First-principles data

gaseous Co(NH2)(cod)⁺, cation of: amido(1,5-cyclooctadiene)cobalt
functional: ωB97M-V//ωB97X-D3(BJ)
spin multiplicity of the lowest electronic state: 4

silanol-terminated SiO2 (α-cristobalite, (101) face) with 4.9 single ≡Si–OH sites per nm², surface O atom (bonded to H and Si, and to Zr of the adsorbate; level with the adsorbate-free surface's top heavy atom) beside the adsorbed product of the step O-Zr(NEtMe)3* + O3 → O-Zr(NEtMe)2(NMeCHMe-OOOH)* (earlier: Zr(NEtMe)4 binds at O-H and loses NEtMe as HNEtMe), adsorption density 0.61 nm⁻²
functional: HSE06 ΔSCF on r2SCAN+rVV10 geometries
remark: its lab check passed, but had no case like this; the product may have lower forms
EB(O 1s) (adsorbate-free surface E_vac = 0, calibrated to one experimental line): 538.85 eV
O 1s binding energy shift relative to the substrate peak: 0.90 eV

gas-phase reaction [InMe2I]2 → 2 InMe2I
functional: ωB97M-V//PBE0-D3(BJ)
Gibbs free energy of reaction at 500 K and 1 bar: 16 kJ/mol
Gibbs free energy of reaction at 700 K and 1 bar: -25 kJ/mol

clean In0.5Ga0.5As(110) slab, surface Ga atom (bonded to 3 As, and to O of the adsorbate; 0.6 Å below the adsorbate-free surface's top heavy atom) beside intact adsorbed RuO4, adsorption density 0.69 nm⁻²
functional: r2SCAN ΔSCF on r2SCAN+rVV10 geometries
remark: its lab check passed, but had no case like this; the alloy is an ordered stand-in; a bond of the surface opens
Ga 2p3/2 binding energy shift relative to the substrate peak: -0.12 eV
Ga 2p3/2 initial-state shift vs. the substrate line: -0.41 eV
screening component of the substrate-referenced gallium 2p3/2 binding-energy shift: 0.29 eV

a-InZnO (In:Zn = 1:5), Zn atom (bonded to 4 O; 3.68 Å from the defect) at an O vacancy holding one H (charge -1; as H on metal; the missing O was bonded to 1 In and 3 Zn; nearest metals Zn at 1.9 Å, Zn at 2.0 Å, Zn at 2.1 Å, In at 2.6 Å and Zn at 3.1 Å)
functional: HSE06 on r2SCAN geometries
remark: such values missed their lab check; a learned potential made the glass; metals trap two of the electrons, and in HSE06 such forms are almost never as stable as charge +1
C_Q (e²qQ/h) of ⁶⁷Zn: -10.8 MHz

a-InGaZnO (In:Ga:Zn = 3:1:1), O atom (bonded to 4 In; 2.96 Å from the defect) at interstitial H (charge +1; as a hydroxyl; nearest metals In at 2.5 Å, Ga at 2.6 Å, Zn at 2.6 Å, In at 2.6 Å and In at 2.7 Å)
functional: LAK on r2SCAN geometries
remark: such values missed their lab check; a learned potential made the glass
¹⁷O quadrupolar coupling constant C_Q: 2.37 MHz

beta-Ga2O3 (C2/m), substitutional osmium impurity at the gallium site, 6-fold O-coordinated Ga site, mean distance 2.00 Å, total magnetic moment 3 μB for q = +2 and 2 μB for q = +1
functional: r2SCAN
remark: such barriers missed their lab check, and real ones can be far lower
Marcus barrier for conduction-band electron capture by the +2 charge state: 0.31 eV

a-InGaZnO (In:Ga:Zn = 2:1:1), In atom (with a share of the trapped electrons; neighbours O at 2.19, 2.25, 2.25, 2.31 and 2.32 Å; nearest metal In at 2.85 Å; 3.73 Å from the defect) at an O vacancy holding one H (charge -1; as H on metal; the missing O was bonded to 1 In and 2 Ga; nearest metals Ga at 1.9 Å, Ga at 2.0 Å, In at 2.3 Å, In at 3.0 Å and Zn at 3.5 Å)
functional: HSE06 ΔSCF on r2SCAN geometries
remark: not checked against measurements; a learned potential made the glass; it may ionize in a larger cell; metals trap two of the electrons, and in HSE06 such forms are almost never as stable as charge +1; without the cell's charged background, about 0.2 eV higher per unit of positive charge
In 3d BE shift vs. mean In BE of the defect-free film: -0.49 eV

Au_ad on free-standing ML 2H-WS2 at 2% tensile biaxial strain
functional: rev-vdW-DF2
ground-state charge for electron chemical potential at midgap: 0.00 e

tetragonal Ru2Al3 (I4/mmm), bismuth diffusion by exchange with a vacancy, begun from Bi on an Ru site and an Ru vacancy, lowest pair configuration with Bi relocated to an Al site
functional: PBEsol on r2SCAN geometries
remark: not checked against measurements; an upper bound; activation energies built on it missed their lab check
Em in the (001) plane: 3.57 eV
Em (3D), upper bound: 7.33 eV
highest saddle-point energy for solute jumps, relative to the most stable solute–vacancy pair: 2.11 eV

amorphous In-Ga oxide (In:Ga = 2:1), Ga atom (bonded to 5 O; 2.90 Å from the defect) at an O vacancy (charge +2; the missing O was bonded to 2 In and 1 Ga; nearest metals Ga at 2.0 Å, In at 2.3 Å, In at 2.6 Å, Ga at 2.9 Å and Ga at 3.7 Å)
functional: LAK on r2SCAN geometries
remark: such values missed their lab check; a learned potential made the glass
⁷¹Ga quadrupolar coupling constant C_Q: 10.5 MHz

monolayer MoS2, one impact of a neutral 25 eV Ne atom, 0° incidence along the surface normal, b = 1.44 Å and b = 1.89 Å for two top-layer S atoms, Ts = 0 K
functional: RPBE molecular dynamics
remark: not checked against measurements; one trajectory, not a mean
kinetic energy of the transmitted Ne: 3.80 eV
share of its energy that the transmitted Ne keeps: 15.2 %

amorphous-phase MgSiO3, one He atom
functional: PBE0-D3(BJ) on r2SCAN+rVV10 geometries
remark: not checked against measurements; a learned potential made the glass
dissolution energy at the most favourable site (referenced to the free gas, negative for binding, 5-cell median): 0.02 eV

cubic SrTiO3 (Pm-3m) with a 12.5% W fraction on the Ti sublattice (2.1×10²¹ cm⁻³), regularly spaced neutral dopants, constrained to the pristine r2SCAN cell, no SO coupling
functional: LAK on r2SCAN geometries
remark: not checked against measurements
ΔEC on doping, lowest sublevel of the split edge: -0.189 eV
spectral weight carried by the lowest level arising from the conduction-band-edge splitting: 70 %
energy of the second-lowest split conduction-band-edge level in the doped crystal relative to the undoped edge: 0.222 eV
spectral weight of the second-lowest CBM-derived level: 28 %

a-InZnO (In:Zn = 1:2), O atom (bonded to 2 In and 2 Zn at 2.01 to 2.19 Å), sample 7, generated by quenching, no defect introduced
functional: LAK on r2SCAN geometries
remark: such values missed their lab check; a learned potential made the glass; the sign means little, as η is near 1
¹⁷O quadrupolar coupling constant C_Q: -3.08 MHz

dissociation of adsorbed Rh(cyclo[CCHCHCHCH])(CO)2 into Rh(CO)2* and cyclo[CCHCHCHCH]* on Rh(100)
functional: harmonic transition-state theory on optB88-vdW//rev-vdW-DF2
remark: the same calculation in rev-vdW-DF2 missed its lab check on barriers
log10 of the backward rate constant in site⁻¹ s⁻¹ at 300 °C and unit coverages: 11.5